{"formula": "alpha-cristobalite SiO2 (101) surface carrying 4.9 × 10¹⁴ single silanols/cm²", "case": "band of the Si-O stretch of OH bonded to Si (mixed with the bend of OH bonded to Si; motion of the slab's own bonds; 9 modes per cell) at the reacting site before the step O-H* + Si(nPr)(OMe)3 → O-Si(nPr)(OMe)2* + MeOH, simulation cell of 1.6 nm²", "xc": "PBEsol", "remark": "not checked against measurements", "infrared intensity per cell for polarization perpendicular to the surface [km/mol]": 600}